| compound | symmetry | theory | specific surface energy [J/m²] |
|---|---|---|---|
| hexagonal LaPtIn (10-11) surface | P-62m, hexagonal | r²SCAN | 1.12 |